DFT results

crystal; symmetry; case; method; Ead (intact CH4, r2SCAN) [eV]
LaOsGe2; P21/m; (100) surface; r2SCAN; -0.19
Nd2Ni3IrP4 (001); #115; -; r2SCAN; -0.10